crystal & symmetry & case & theory & remark & result & expt. \\
\hline
sodium hexachloromolybdate(III) & P-31c, no. 163 & substitutional chromium on the molybdenum site (Cr_Mo), 1 in 4 & DD-RSH-CAM & - & calculated widest gap near the Fermi level 5.744 eV; calculated gap between filled and empty levels 5.744 eV; net spin moment of the cell 12 μB; largest spin moment on one atom 2.943 μB & - \\
ordered Zr0.5Ti0.5Ni2Si6 & C2/m, no. 12 & - & LDA & - & calculated band gap 0.0 eV & - \\
Cd4PdPtCu6 intermetallic & R-3m, no. 166 & - & r2SCAN & - & formation energy -0.1 eV per atom & - \\
Sc3S2 & R-3m & - & r2SCAN & - & volume 20 Å³ per atom & - \\
NbVInC & P-3m1 & - & HSE06 & - & formation energy -0.5 eV per atom & - \\
Y7CoI12 & R-3 & neutral Y vacancy (6-fold site), 40-atom cell, from the pure elements & MACE-MPA-0 (machine-learned potential) & - & formation energy 1.1 eV & - \\
ScZrRuIn & P4mm & - & LDA & doubtful: it includes the strain energy of another functional's geometry & formation energy -0.5 eV per atom & - \\
thallium platinum oxide (Tl2Pt2O7) & Fd-3m, no. 227 & - & vdW-DF-C09 & - & calculated widest gap near the Fermi level 0.787 eV; calculated gap between filled and empty levels 0.787 eV & - \\
InGa3Te3S & P3m1 & neutral Ga vacancy (site 2 of 3), 32-atom cell, from the pure elements & HSE06+D3(BJ) & doubtful: it includes the strain energy of another functional's geometry & formation energy 2.9 eV & - \\
PdNiAuIn2 intermetallic & P3m1, no. 156 & - & BLYP & - & density of states within about 0.2 eV of the Fermi level 0.464 states/eV per atom & - \\
Ru4IrRh3Co6 & Pm & - & PET-OMat-S (machine-learned potential) & - & formation energy 0.1 eV per atom & - \\
Co2Fe2PdPtNi2 & P2/m & - & EAM (force field) & - & volume 12 Å³ per atom & - \\
ordered Ba1.5Sr1.5GeO & R-3m, no. 166 & - & vdW-DF2 & - & formation energy -1.6 eV per atom & - \\
Hf6CN5 & P2/m, no. 10 & neutral oxygen in an interstitial position (O_i), 24-atom cell, from the pure elements & LDA & doubtful: it includes the strain energy of another functional's geometry & formation energy -1.2 eV & - \\
Al2SiO5 & Cmcm, no. 63 & - & PBEsol & - & formation energy -2.9 eV per atom & Al2SiO5 (sillimanite, Pnma): formation enthalpy -2587.8 kJ/mol (298 K) \\
lanthanum cobalt aluminum silicide (La3CoAl3Si2) & - & (10-10) slab, about 12 Å thick (on the ordered crystal's own axes), with Sc for the outermost La & r2SCAN & - & work function 3.8 eV & - \\